First-principles data

MoSb2Se in P21/c, (001) surface / r²SCAN / adsorption energy of whole NH3 in r2SCAN: -0.33 eV
MnFeSi2 in P21, (010) surface / r²SCAN / adsorption energy of whole NH3 in r2SCAN: -1.01 eV
NaGdGa4 in P-6m2, (0001) surface / r²SCAN / adsorption energy of whole NH3 in r2SCAN: -0.39 eV
Zr2TaFe8Al(10-11) slab in R3m / r²SCAN / adsorption energy of whole NH3 in r2SCAN: -1.01 eV
AgCuGa2O4 in P-6m2, (11-20) surface / r²SCAN / adsorption energy of whole NH3 in r2SCAN: -1.16 eV
cobalt monoboride (CoB) in Pnma, (210)-oriented surface / r²SCAN / adsorption energy of whole NH3 in r2SCAN: -1.13 eV
CoSbSe in P2/m, (100) surface / r²SCAN / adsorption energy of whole NH3 in r2SCAN: -0.16 eV
Y4Se3S(201) slab in Cmmm / r²SCAN / adsorption energy of whole NH3 in r2SCAN: -0.91 eV
Hf3AlN in Cmcm, (130) surface / r²SCAN / adsorption energy of whole NH3 in r2SCAN: -1.26 eV
Er4Ni3Si(001) slab in Pmm2 / r²SCAN / adsorption energy of whole NH3 in r2SCAN: -0.84 eV
NaBa2O(001) slab in Cmme / r²SCAN / adsorption energy of whole NH3 in r2SCAN: -0.54 eV
L12 Mn3Sb(111) slab / r²SCAN / adsorption energy of whole NH3 in r2SCAN: -0.55 eV
Mo6Fe3NiN2 in P21, (110) surface / r²SCAN / adsorption energy of whole NH3 in r2SCAN: -1.30 eV
scandium monosulfide (ScS) in P6_3/mmc, (10-10)-oriented surface / r²SCAN / adsorption energy of whole NH3 in r2SCAN: -1.04 eV
Heusler Co2VAl(110) slab / r²SCAN / adsorption energy of whole NH3 in r2SCAN: -1.15 eV
Mg4In(010) slab in P2_1/m / r²SCAN / adsorption energy of whole NH3 in r2SCAN: -0.67 eV
Y2InS(10-10) slab in P6_3/mmc / r²SCAN / adsorption energy of whole NH3 in r2SCAN: -0.96 eV
Ca9Sn3O2 in P-3m1, (0001) surface / r²SCAN / adsorption energy of whole NH3 in r2SCAN: -1.03 eV
B2 ZrZn(100) slab / r²SCAN / adsorption energy of whole NH3 in r2SCAN: -1.25 eV
Ba7In3O2(001) slab in I4/mmm / r²SCAN / adsorption energy of whole NH3 in r2SCAN: -0.56 eV
BaGaGe(10-14) slab in P6_3/mmc / r²SCAN / adsorption energy of whole NH3 in r2SCAN: -0.65 eV
Ti5Se4(110) slab in I4/m / r²SCAN / adsorption energy of whole NH3 in r2SCAN: -0.99 eV
ErCoC2 in Amm2, (100) surface / r²SCAN / adsorption energy of whole NH3 in r2SCAN: -1.10 eV
Li4MgHg in P21/m, (001) surface / r²SCAN / adsorption energy of whole NH3 in r2SCAN: -0.83 eV